First-principles data

Calculations on AgCu$_{2}$ThCl$_{8}$ (silver copper thorium chloride) (P-1, #2) with r2SCAN+rVV10 yield an unsigned on-site spin magnetic moment (Cu, w/ SOC) of 0.33 Bohr magnetons.
With DFT-r2SCAN, we obtain for LiGdYbS$_{3}$ (lithium gadolinium ytterbium sulfide) (C2/m, #12) an unsigned on-site spin magnetic moment (Gd, w/ SOC) of 6.95 Bohr magnetons and a total m$_{s}$ (with SOC) of 0.06 μB per formula unit.
Calculations on TlMnAcBr6 (P-31c) with r2SCAN+U+rVV10 yield an unsigned on-site spin magnetic moment (Mn, w/ SOC) of 4.57 Bohr magnetons.
Calculations on Rb$_{6}$AmO$_{6}$ (rubidium americium oxide) (R-3, #148) with DFT-r2SCAN yield an unsigned on-site spin magnetic moment (Am, w/ SOC) of 3.08 Bohr magnetons, an unsigned on-site spin magnetic moment (O, w/ SOC) of 0.10 Bohr magnetons and a total m$_{s}$ (with SOC) of 2.86 μB per formula unit.
With DFT-r2SCAN, we obtain for intermetallic TiTa$_{8}$W$_{2}$ (C2/m, #12) an unsigned on-site spin magnetic moment (Ti, w/ SOC) of 0.39 Bohr magnetons.
Calculations on Tl$_{2}$CeUS$_{4}$ (thallium cerium uranium sulfide) (P2/m, #10) with r2SCAN+rVV10 yield an unsigned on-site spin magnetic moment (Ce, w/ SOC) of 0.99 Bohr magnetons and an unsigned on-site spin magnetic moment (U, w/ SOC) of 2.31 Bohr magnetons.
Calculations on Cs$_{3}$Ce$_{2}$SnS$_{6}$ (cesium cerium tin sulfide) (C2/m, #12) with r2SCAN+rVV10 yield an unsigned on-site spin magnetic moment (Ce, w/ SOC) of 0.55 Bohr magnetons.
Calculations on Mn3CeRa4O12 (R-3m) with r2SCAN+U yield an unsigned on-site spin magnetic moment (Mn, w/ SOC) of 2.58 Bohr magnetons.
Calculations on Am3CmZr4O14 (R-3m) with DFT-r2SCAN yield an unsigned on-site spin magnetic moment (Am, w/ SOC) of 5.23 Bohr magnetons, an abs(m$_{s}$) on Cm (SOC) of 6.20 Bohr magnetons and a total m$_{s}$ (with SOC) of 10.68 μB per formula unit.
Calculations on FrCeTe2 (R-3m) with r2SCAN+rVV10 yield an unsigned on-site spin magnetic moment (Ce, w/ SOC) of 1.04 Bohr magnetons.
With r2SCAN+rVV10, we obtain for ReK$_{2}$I$_{2}$Cl$_{4}$ (I4/mmm, #139) an unsigned on-site spin magnetic moment (Re, w/ SOC) of 1.77 Bohr magnetons.
Calculations on UN (R-3m) with DFT-r2SCAN yield an unsigned on-site spin magnetic moment (U, w/ SOC) of 1.39 Bohr magnetons.
With r2SCAN+U+rVV10, we obtain for NaTiI4 (P2/m) an unsigned on-site spin magnetic moment (Ti, w/ SOC) of 0.98 Bohr magnetons and a total m$_{s}$ (with SOC) of 1.01 μB per formula unit.
Calculations on PaVO4 (Cmmm) with DFT-r2SCAN yield an unsigned on-site spin magnetic moment (V, w/ SOC) of 1.49 Bohr magnetons and a total m$_{s}$ (with SOC) of 2.00 μB per formula unit.
With DFT-r2SCAN, we obtain for Pu$_{3}$BiH$_{3}$ (plutonium bismuth hydride) (Pm-3n, #223) an unsigned on-site spin magnetic moment (Pu, w/ SOC) of 4.35 Bohr magnetons, an unsigned on-site spin magnetic moment (Bi, w/ SOC) of 0.17 Bohr magnetons and a total m$_{s}$ (with SOC) of 17.52 μB per formula unit.
Calculations on TlPbFeBr$_{5}$ (thallium lead iron bromide) (C2/c, #15) with r2SCAN+U+rVV10 yield an unsigned on-site spin magnetic moment (Fe, w/ SOC) of 3.56 Bohr magnetons.
Calculations on Rb$_{2}$PuS$_{3}$ (rubidium plutonium sulfide) (C2/m, #12) with r2SCAN+rVV10 yield an unsigned on-site spin magnetic moment (Pu, w/ SOC) of 3.87 Bohr magnetons and a total m$_{s}$ (with SOC) of 3.86 μB per formula unit.
Calculations on Tl2LaCeS4 (P2/m) with r2SCAN+rVV10 yield an unsigned on-site spin magnetic moment (Ce, w/ SOC) of 0.98 Bohr magnetons and a total m$_{s}$ (with SOC) of 0.99 μB per formula unit.
With DFT-r2SCAN, we obtain for Ti2Co2Au (P4/mbm) an unsigned on-site spin magnetic moment (Co, w/ SOC) of 0.71 Bohr magnetons.
With DFT-r2SCAN, we obtain for RaRhF$_{6}$ (radium rhodium fluoride) (R-3m, #166) an unsigned on-site spin magnetic moment (Rh, w/ SOC) of 0.57 Bohr magnetons and a total m$_{s}$ (with SOC) of 0.99 μB per formula unit.
With DFT-r2SCAN, we obtain for RuPd4Pt5 (P4/mmm) an unsigned on-site spin magnetic moment (Pd, w/ SOC) of 0.00 Bohr magnetons and an unsigned on-site spin magnetic moment (Pt, w/ SOC) of 0.00 Bohr magnetons.
With r2SCAN+U, we obtain for Tl$_{2}$Pu$_{2}$Cl$_{7}$ (thallium plutonium chloride) (Cmmm, #65) an unsigned on-site spin magnetic moment (Pu, w/ SOC) of 5.01 Bohr magnetons and a total m$_{s}$ (with SOC) of 10.72 μB per formula unit.
Calculations on CuSrAtO$_{6}$ (P312, #149) with DFT-r2SCAN yield an unsigned on-site spin magnetic moment (Cu, w/ SOC) of 1.01 Bohr magnetons and an unsigned on-site spin magnetic moment (O, w/ SOC) of 0.15 Bohr magnetons.
Calculations on Rb$_{2}$Pu$_{2}$O$_{7}$ (rubidium plutonium oxide) (P2$_{1}$/c, #14) with r2SCAN+U yield an unsigned on-site spin magnetic moment (Pu, w/ SOC) of 1.60 Bohr magnetons.